DFT results

1. AlRu6Zr5 in Immm, neutral V_Zr (site 3 of 3), 24-atom cell, μ_i = μ_i(pure element): DFT (PBEsol) defect formation energy 4.75 eV